α-cristobalite SiO2(101) surface with 4.9 single silanol groups per nm², band of the O-H stretch of OH bonded to Si (one mode per cell) at the reacting site after the step O-MoOCl3* + H2S → O-MoOCl2(SH)* + HCl (earlier: MoOCl4 binds at O-H and loses Cl as HCl), 1.6 nm² cell / rev-vdW-DF2 (remark: the product may have lower forms) / mean length of the stretching bonds 0.972 Å
amorphous InGaZnO4 with 6.9 OH per nm², band of the O-H stretch of OH bonded to two Zn (one mode per cell) at the reacting site before the step O-H* + HfCl4 → O-HfCl3* + HCl, 1.2 nm² cell / rev-vdW-DF2 (remark: one small patch, and a learned potential made the glass) / mean length of the stretching bonds 0.982 Å
Si0.5Ge0.5(100) with OH bonded to each dimer's Si and H bonded to its Ge, alternating from side to side along the dimer row, band of the Ge-H stretch of GeH bonded to Ge and two Si (one mode per cell) at the reacting site after the step O-H* + SiMe3(NMe2) → O-SiMe3* + HNMe2, 1.2 nm² cell / rev-vdW-DF2 (remark: one random arrangement of the alloy; the product may have lower forms) / mean length of the stretching bonds 1.556 Å
hydroxylated monoclinic ZrO2(-111) slab carrying 4.5 bridging OH groups per square nanometer, band of the O-H stretch of OH bonded to Hf and Zr (one mode per cell) at the reacting site after the step O-HfCl3* + H2O → O-HfCl2(OH)* + HCl (earlier: HfCl4 binds at O-H and loses Cl as HCl), 1.3 nm² cell / PBEsol (remark: the product may have lower forms) / mean length of the stretching bonds 0.979 Å
Ru(0001) (clean), band of the Ru-C stretch of C bonded to Ni, O and Ru (mixed with the motion of the slab's own bonds; skeletal bend at Ni bonded to three C and three Ru; 2 modes per cell) at the reacting site after the step Ni(CO)4 → Ni(CO)3* + CO*, 1.0 nm² cell / rev-vdW-DF2 (remark: the product may have lower forms) / mean length of the stretching bonds 1.947 Å
clean α-Al2O3(0001) surface, band of the antisymmetric N-C stretch of CH3 bonded to N (the lower in wavenumber of 2 such; one mode per cell) at the reacting site after the step SiMe2(NMe2)2 → SiMe2(NMe2)* + NMe2*, 1.4 nm² cell / rev-vdW-DF2 (remark: other bonds also changed, which the equation doesn't show; the product may have lower forms) / mean length of the stretching bonds 1.496 Å
Mo(110) (clean), band of the Mo-C stretch of C bonded to three Mo and O (one mode per cell) at the reacting site after the step W(CO)6 → W(CO)5* + CO*, 1.1 nm² cell / r²SCAN+rVV10 (remark: the product may have lower forms) / mean length of the stretching bonds 2.163 Å / Cartesian force constant between the bond's two atoms (along the bond) 7.8 eV/Å² / share of the named motion in the band 55 %
β-Si3N4(0001) with 6.0 NH2 and 6.0 NH per nm², band of the antisymmetric N-H stretch of weakly hydrogen-bonded NH2 bonded to Si (one mode per cell) at the reacting site before the step N-H* + SiCl4 → N-SiCl3* + HCl, 1.5 nm² cell / rev-vdW-DF2 / mean length of the stretching bonds 1.021 Å
(001) face of silicon (2×1 structure, rest of the surface covered with Cl), band of the antisymmetric Si-Cl stretch of Cl bonded to Si (one mode per cell) at the reacting site after the step SiHCl3(g) → SiHCl2* + Cl* (at the two atoms of one dimer (bare Si and bare Si)), 2.4 nm² cell / r²SCAN+rVV10 (remark: the product may have lower forms) / mean length of the stretching bonds 2.036 Å / Cartesian force constant between the bond's two atoms (along the bond) 15.8 eV/Å²
hydroxylated (0001) face of La2O3 in the hexagonal phase with an areal density of 10.0 OH per nm², band of the La-O stretch of O bonded to Hf and three La (the higher in wavenumber of 2 such; one mode per cell) at the reacting site after the step O-H* + O-HfCl3* → (O)2HfCl2* + HCl (earlier: HfCl4 binds at O-H and loses Cl as HCl), 1.2 nm² cell / rev-vdW-DF2 (remark: one of several forms of this termination; the product may have lower forms) / mean length of the stretching bonds 2.545 Å
H2S/zb-ZnS(110) (one molecule per top-layer Zn, 1/3 dissociated into SH and H), band of the S-H stretch of weakly hydrogen-bonded SH2 bonded to Zn (the 2nd highest in wavenumber of 3 such; one mode per cell) at the reacting site before the step S-H* + SiMe3(NMe2) → S-SiMe3* + HNMe2, 1.2 nm² cell / rev-vdW-DF2 / mean length of the stretching bonds 1.380 Å
W(110) (clean), band of the symmetric W-C stretch of C bonded to O and three W (one mode per cell) at the reacting site after the step Mo(CO)6 → Mo(CO)5* + CO*, 1.1 nm² cell / r²SCAN+rVV10 (remark: the product may have lower forms) / mean length of the stretching bonds 2.092 Å / Cartesian force constant between the bond's two atoms (along the bond) 12.0 eV/Å² / share of the named motion in the band 69 %
Rh(111) (clean), band of the antisymmetric Rh-N stretch of NH bonded to N and two Rh (one mode per cell) at the reacting site after the step N2H4 → NHNH2* + H* (N2H4 dissociates at a bond to H), 1.0 nm² cell / rev-vdW-DF2 (remark: the product may have lower forms) / mean length of the stretching bonds 2.071 Å
Ir(111) (clean), band of the antisymmetric C-H stretch of CH3 bonded to C (one mode per cell) at the reacting site after the step Pt(MeCp)Me3 → Pt(MeCp)Me2* + Me*, 1.0 nm² cell / PBEsol (remark: other bonds also changed, which the equation doesn't show; the product may have lower forms) / mean length of the stretching bonds 1.102 Å
bare InAs(110) surface, band of the Hf-Cl stretch of Cl bonded to Hf (the lower in wavenumber of 2 such; one mode per cell) at the reacting site after the step HfCl4 → HfCl3* + Cl*, 1.6 nm² cell / rev-vdW-DF2 (remark: the product may have lower forms) / mean length of the stretching bonds 2.340 Å
hydroxylated bixbyite In2O3(111), with 3.4 bridging OH per nm², band of the O-H stretch of weakly hydrogen-bonded OH bonded to three In (one mode per cell) at the reacting site after the step O-H* + HfCl4 → O-HfCl3* + HCl, 1.8 nm² cell / r²SCAN+rVV10 (remark: the product may have lower forms) / mean length of the stretching bonds 0.971 Å / Cartesian force constant between the bond's two atoms (along the bond) 46.0 eV/Å² / hydrogen-bond length from H to Cl 2.51 Å
HfO2(-111) (monoclinic, hydroxylated, terminal OH 2.3/nm², bridging OH 2.3/nm²), band of the O-H stretch of OH bonded to two Hf (one mode per cell) at the reacting site after the step O-MoF5* + H2O → O-MoF4(OH)* + HF (earlier: MoF6 binds at O-H and loses F as HF), 1.3 nm² cell / rev-vdW-DF2 (remark: other bonds also changed, which the equation doesn't show; the product may have lower forms) / mean length of the stretching bonds 0.970 Å
Cu(111) (clean), band of the symmetric N-C stretch of CH3 bonded to N (one mode per cell) at the reacting site after the step SiMe3(NMe2) → SiMe3* + NMe2*, 0.9 nm² cell / rev-vdW-DF2 (remark: the product may have lower forms) / mean length of the stretching bonds 1.469 Å
H-covered Al0.25Ga0.75N(0001), band of the Ga-H stretch of GaH bonded to three N (2 modes per cell) at the reacting site before the step H* + H* → H2(g) (at two neighbouring top atoms (Ga-H and Ga-H); with H on three top atoms in four), 1.0 nm² cell / PBEsol / mean length of the stretching bonds 1.551 Å